IrPbKH6 (space group P3m1), V_K⁰, 72-atom supercell, elemental reference states by LAK (remark: doubtful: it includes the strain energy of another functional's geometry) => defect formation energy 3.17 eV
NiPd2 (space group C2/m) by TASK => N(E) within ~0.2 eV of E_F 1.272 states/eV per atom, spin polarization near the Fermi level -82.19 %, largest local spin magnetic moment μ_spin 1.004 μ_B